Q: What does PBEsol give for CsRbAu$_2$O$_4$ [Amm2, #38]?
A: The average volume per atom is 23.0 Å3/atom.

Task: estimate the PET-OMat-S (machine-learned potential) result for BaCoIrAs$_2$ [F222, #22].
Answer: average volume per atom 21.0 Å3/atom